Computed values

## Ag2In3Bi (Fmm2)
GGA-PBEsol results
B_0: 64 GPa

## CuAgAl₂S₂Te₂ (P1)
r²SCAN results
B_0: 62 GPa

## KYSiSe2S2 (P21)
MACE-MPA-0 (machine-learned potential) results
B_0: 23 GPa

## V₂MoCr (Fm3̄m)
GGA-PBEsol results
B_0: 238 GPa

## Zr3S (Cmcm)
GGA-PBEsol results
B_0: 128 GPa

## Sr₄P₂ClBr (P2/m)
HSE results
B_0: 32 GPa

## Li₃AlGa₂S₆ (Cm)
GGA-PBEsol results
B_0: 63 GPa

## Co₃PdNi (Cmcm)
SevenNet-0 (machine-learned potential) results
B_0: 181 GPa

## Ba₂HgP₂ (Cmc2₁)
MACE-MPA-0 (machine-learned potential) results
B_0: 39 GPa

## Cd₂ZnS₂Te (Cm)
Stillinger-Weber (force field) results
B_0: 64 GPa

## Mg₂LaCo₉ (R3̄m)
PET-OMat-S (machine-learned potential) results
remark: doubtful: the cell is unstable against strain in DFT
B_0: 111 GPa

## ZrTiNi₂Ge₂ (P4̄m2)
HSE results
B_0: 157 GPa